Simulation summary

Crystal & Space group & System & Method & Remark & Result \\
\hline
h-boron nitride & No. 194 & O–O complex (ON–ON), at the measured lattice, charge +1, spin 1/2, about Cs symmetry, nucleus: N with 3 B at 1.43 to 1.48 Å, 2.9 Å from the atom with the most spin & r2SCAN on HSE06 geometries & in a test radical the isotropic part was over 25% off the all-electron value & ¹⁴N Fermi contact hyperfine constant 1.27 MHz; ¹⁴N dipolar HFCC A$_{dip}$ (A∥ = A$_{iso}$ + 2A_dip) 0.22 MHz \\
wurtzite gallium mononitride & No. 186 & Ge–Zn complex (GeGa–ZnGa), charge 0, atom: N with 1 Ge at 1.85 Å, 2 Ga at 1.95 to 1.96 Å and 1 Zn at 2.07 Å, 1.8 Å from the defect & PBEsol ΔSCF on r2SCAN geometries & such values missed their lab check & ΔBE(N 1s) vs. defect-free bulk 0.12 eV \\
gaseous Se(SiMe3)F & - & name: fluoro(trimethylsilyl)selenium & binary-encounter-Bethe (BEB) theory on G0W0 levels//ωB97X-D3(BJ) & not checked against measurements & total electron-impact ionization cross section at 70 eV 17.9 Å²; total electron-impact ionization cross section at 100 eV 17.3 Å²; total electron-impact ionization cross section at 200 eV 13.6 Å²; total electron-impact ionization cross section at 500 eV 7.93 Å²; total electron-impact ionization cross section at 1000 eV 4.79 Å² \\
amorphous InGaO_x (In/Ga = 1/1) & - & In atom (bonded to 6 O; 3.02 Å from the defect) at an O vacancy holding one H (charge -1; as H on metal; the missing O was bonded to 3 In and 1 Ga; nearest metals Ga at 1.5 Å, In at 2.4 Å, In at 2.4 Å, In at 2.5 Å and Ga at 3.6 Å) & HSE06 on r2SCAN geometries & such values missed their lab check, which had only other elements; a learned potential made the glass; it may ionize in a larger cell; metals trap two of the electrons, and in HSE06 such forms are almost never as stable as charge +1 & C_Q(¹¹⁵In) 215 MHz \\